{"formula": "CuInTe2", "sg": "#122", "case": "biaxially strained by -2% in the (001) plane", "measured": "CuInTe2 (I-42d): band gap 0.97 eV (single crystal, 300 K, direct, n-type, In-annealed, optical absorption)", "xc": "PBEsol+D3(BJ)", "remark": "doubtful: the gap is so narrow that the bands may be crossed or inverted", "theoretical band gap [eV]": 0.14}
{"formula": "CTe2", "sg": "#64", "xc": "HSE06+D3", "theoretical band gap [eV]": 1.49}
{"formula": "Zn7CuO8", "sg": "#123", "case": "biaxially strained by +2% in the (110) plane", "xc": "HSE06 hybrid DFT", "remark": "doubtful", "theoretical band gap [eV]": 0.89}
{"formula": "RbNaPb2Bi2", "sg": "P3m1", "xc": "DFT-LDA", "theoretical band gap [eV]": 0.00}